First-principles data

1. cubic Ti$_{2}$MnBe [Fm$\bar{3}$m]: DFT (r2SCAN) phonon-limited resistivity at 300 K along the best direction 27.56 μΩ cm
2. tetragonal Cs$_{2}$Ag$_{2}$F$_{5}$ [P4/mmm]: r²SCAN+rVV10 formation energy -2.08 eV per atom
3. (101) tetragonal HgTl$_{5}$Te$_{2}$ surface [I4/mcm]: DFT (r2SCAN) (remark: perhaps lowered by a distortion) surface energy 0.20 J/m²
4. SrRh6B4 [P6/mmm]: r²SCAN, Reuss's bound at 300 K Reuss bulk modulus at 300 K by r2SCAN 182.9 GPa
5. Hf4CN [Imma]: DFT (r2SCAN) net magnetic moment 0.00 μB per atom
6. trigonal CaMg$_{2}$N$_{2}$ [P$\bar{3}$m1]: r²SCAN+rVV10 density 2.99 g/cm³, energy above competing phases -56 meV/atom, cohesive energy 4.12 eV/atom
7. orthorhombic LiInSiO$_{4}$ [Pnma]: DFT (r2SCAN) static dielectric constant 9.2
8. MnP-type NiGe: DFT (PBEsol) formation energy -0.37 eV per atom
9. tetragonal YAg$_{3}$ [I4/mmm]: DFT (r2SCAN) volume 20.1 Å³ per atom
10. orthorhombic Sr$_{3}$Mg$_{4}$Ge$_{4}$ [Immm]: r²SCAN+rVV10 bulk modulus 50 GPa
11. pyrochlore La$_{2}$Hf$_{2}$O$_{7}$: DFT-LDA static dielectric constant 25.3 [measured: La2Hf2O7 (pyrochlore, Fd-3m): static permittivity = 22 (298 K, approximate, 25 nm epitaxial film on Si(001), high frequency, C-V accumulation capacitance)]
12. orthorhombic NiPd$_{2}$Te$_{2}$ [Ibam]: DFT (r2SCAN) resistivity at 300 K of a square wire 8 nm wide in r2SCAN 47.9 μΩ cm